orthorhombic NbFeSi (Pnma) / r2SCAN / volume 14 Å³/atom
hexagonal Sc10Ga3As3 (P-62m) / r2SCAN / volume 20 Å³/atom